| compound | system | method | remark | result |
|---|---|---|---|---|
| the reaction SiHCl3* → SiHCl2* + Cl* on Si-terminated tetragonal WSi2(112) precovered with 8.0 Cl per nm² | 1.24 nm² cell | harmonic transition-state theory on optB88-vdW//rev-vdW-DF2 | the same calculation in rev-vdW-DF2 missed its lab check on clean surfaces' barriers; the layer has a lower arrangement that the search missed; the surface itself rearranges; counts from the reactant's rearranged layer; the top may be too high, as its layer is in a higher form than the reactant's; may include a further rebuilding of the surface | log10 of the reaction probability per collision from the gas (300 °C, if the layer doesn't block it) -32.8 |
| elementary step Si₃H₈* → SiH₃SiHSiH₃* + H* on the Si termination of Mo₃Si(110) at 14.8 nm⁻² F precoverage | 1.35 nm² cell | harmonic transition-state theory on optB88-vdW//rev-vdW-DF2 | the same calculation in rev-vdW-DF2 missed its lab check on clean surfaces' barriers; the surface itself rearranges; counts from the reactant's rearranged layer; may include a further rebuilding of the surface | log10 of the reaction probability per collision from the gas (300 °C, if the layer doesn't block it) -12.8 |
| reaction Ru(chd)(CO)3* → Ru(cyclo[CH2CHCHCHCHCH])(CO)3* + H* on Ru(10-15) precovered with 1.2 chd per nm² | 1.69 nm² cell, chd: 1,3-cyclohexadiene | harmonic transition-state theory on r²SCAN+rVV10//rev-vdW-DF2 | the same calculation in rev-vdW-DF2 missed its lab check on clean surfaces' barriers; no saddle, as the path falls straight to the products; may be too fast, as any rise to the separated fragments isn't counted | log10 of the reaction probability per collision from the gas (300 °C, if the layer doesn't block it) 0.0 |
| MoO₂Br₂* → MoOBr₂* + O* on Mo(110) precovered with 23.2 B/nm² | 1.12 nm² cell | harmonic transition-state theory on r²SCAN+rVV10//rev-vdW-DF2 | the same calculation in rev-vdW-DF2 missed its lab check on clean surfaces' barriers; may be too fast, as any rise to the separated fragments isn't counted | log10 of the reaction probability per collision from the gas (300 °C) 0.0 |
| reaction Rh(C2H4)2(Cp)* → Rh(C2H4)2* + (Cp)* on Rh(211) precovered with 7.9 NH per nm² | 1.78 nm² cell | harmonic transition-state theory on optB88-vdW//rev-vdW-DF2 | the same calculation in rev-vdW-DF2 missed its lab check on clean surfaces' barriers; any barrier to entering the layer is left out; may be too fast, as any rise to the separated fragments isn't counted | log10 of the reaction probability per collision from the gas (300 °C, if the layer doesn't block it) -7.3 |
| CH₃CH₂I* → C₂H₅* + I* on Ir(111) precovered with 2.9 PF₃/nm² | 1.03 nm² cell | harmonic transition-state theory on rev-vdW-DF2 | this method missed its lab check on clean surfaces' barriers; any barrier to entering the layer is left out | log10 of the reaction probability per collision from the gas (300 °C, if the layer doesn't block it) 0.0 |
| elementary step SiH₃CH₃* → CH₃* + SiH₃* on the Si-terminated C54-TiSi₂(111) slab bearing 10.3 Cl per nm² | 1.36 nm² cell | harmonic transition-state theory on r²SCAN+rVV10//rev-vdW-DF2 | the same calculation in rev-vdW-DF2 missed its lab check on clean surfaces' barriers; the layer has a lower arrangement that the search missed; the barrier may be too high, as the path starts above the reactants' lowest state; the surface itself rearranges; counts from the reactant's rearranged layer; the top may be too high, as its layer is in a higher form than the reactant's; may include a further rebuilding of the surface | log10 of the reaction probability per collision from the gas (300 °C, if the layer doesn't block it) -28.3 |
| reaction Co(EtCp)2* → Co(cyclo[C(CHCH3)CHCHCHCH])(EtCp)* + H* on Si-terminated CoSi2(111) precovered with 8.1 H per nm² | 1.49 nm² cell | harmonic transition-state theory on RPBE//rev-vdW-DF2 | the layer has a lower arrangement that the search missed; any barrier to entering the layer is left out; may be too fast, as any rise to the separated fragments isn't counted | log10 of the reaction probability per collision from the gas (300 °C, if the layer doesn't block it) -18.3 |
| the reaction MoH2Cp2* → MoH2(cyclo[CCHCHCHCH])(Cp)* + H* on Si-terminated tetragonal MoSi2(112) precovered with 4.8 I per nm² | 1.65 nm² cell | harmonic transition-state theory on optB88-vdW//rev-vdW-DF2 | the same calculation in rev-vdW-DF2 missed its lab check on clean surfaces' barriers; the surface itself rearranges; the layer rearranges into a higher form than its reference, and a lower one may exist; any barrier to entering the layer is left out; may be too fast, as any rise to the separated fragments isn't counted | log10 of the reaction probability per collision from the gas (300 °C, if the layer doesn't block it) -5.8 |
| TaBr₅* → TaBr₄* + Br* on TaSi₂(101̄2), Si-terminated, 3.9 N(CH₃)₂ nm⁻² precoverage | 1.53 nm² cell | harmonic transition-state theory on RPBE//rev-vdW-DF2 | the surface itself rearranges; may be too fast, as any rise to the separated fragments isn't counted | log10 of the reaction probability per collision from the gas (300 °C, if the layer doesn't block it) -19.7 |
| the reaction SiH3N(CH3)2* → N(CH3)2* + SiH3* on Ni/Si-terminated NiSi(111) precovered with 1.7 CH2CHCH2 per nm² | 1.16 nm² cell | harmonic transition-state theory on optB88-vdW//rev-vdW-DF2 | the same calculation in rev-vdW-DF2 missed its lab check on clean surfaces' barriers; may be too fast, as any rise to the separated fragments isn't counted | log10 of the reaction probability per collision from the gas (300 °C, if the layer doesn't block it) -0.2 |
| reaction Ru(dmbd)(CO)3* → Ru(CO)3* + dmbd* on Al-terminated RuAl(100) precovered with 6.2 CH3 per nm² | 1.61 nm² cell, dmbd: 2,3-dimethylbutadiene | harmonic transition-state theory on RPBE//rev-vdW-DF2 | a lower path may have been missed; DFT didn't follow the whole path; may be too fast, as any rise to the separated fragments isn't counted | log10 of the reaction probability per collision from the gas (300 °C, if the layer doesn't block it) -31.8 |